Simulation summary

AlClF4 (P21/c), (101) surface by r²SCAN -> ionization potential 8.49 eV
olivine-type GeMg2S4(100) by r²SCAN -> ionization potential 6.84 eV
senarmontite (O3Sb2), (111)-oriented surface by r²SCAN -> ionization potential 6.34 eV
Br2Ca2Te(0001) (P-3m1) by r2SCAN+rVV10 -> ionization potential 6.03 eV
GaO4V(100) (I-4) by r²SCAN -> ionization potential 8.60 eV
KCN (Pmmn), (010) surface by r²SCAN -> ionization potential 6.54 eV
B2BeN2(101) (Pnnm) by r²SCAN -> ionization potential 3.96 eV
thortveitite (Sc2Si2O7) (C2/m), (110) surface by r²SCAN -> ionization potential 7.48 eV
Al2HfO7Sr2(201) (P-421m) by r²SCAN -> ionization potential 5.70 eV
Ag2AsS4Tl(101) (I-42m) by r²SCAN -> ionization potential 4.75 eV
hexagonal Ge2Sb2Te5 (P-3m1), (0001) surface by r2SCAN+D4 -> ionization potential 5.13 eV
AgInSe2(10-14) (R-3m) by r2SCAN+rVV10 -> ionization potential 4.96 eV
Na2O(111) (Fm-3m) by r²SCAN -> ionization potential 3.16 eV
AlO4P(10-1) (P21/c) by r²SCAN -> ionization potential 8.56 eV
F8Mn3Pd(0001) (R-3) by r2SCAN+U -> ionization potential 6.76 eV
Cs2SiSb2 (Ibam), (010) surface by r²SCAN -> ionization potential 2.46 eV
Mn2O(PO4) (C2/c), (001) surface by r²SCAN -> ionization potential 5.34 eV
LiFeP2O7 (C2), (201) surface by r2SCAN+U -> ionization potential 6.53 eV
Ag4AlO6V(100) (Pmn21) by r²SCAN -> ionization potential 5.70 eV